polar Pca2₁ phase of Hf0.5Zr0.5O2 with 6.25 cat.% La and Cl on 3.12% of anion sites, at zero stress, single quasirandom Hf15Zr15La2O62Cl2 supercell without domain walls, tensor axes: 1 long axis, 3 along P (P = 0 in fluorite) | r2SCAN+rVV10 (remark: not checked against measurements) | elastic modulus C44: 78 GPa | elastic modulus C55: 87 GPa | elastic modulus C66: 119 GPa
Sc/V co-substituted Pca2₁ HfO2 (Sc on 9.38% of cation sites, V on 9.38% of cation sites), at zero stress, single quasirandom Hf26Sc3V3O64 supercell without domain walls, tensor axes: 1 long axis, 3 along P (P = 0 in fluorite) | DFT-r2SCAN (remark: not checked against measurements) | elastic modulus C44: 78 GPa | elastic modulus C55: 44 GPa | elastic modulus C66: 71 GPa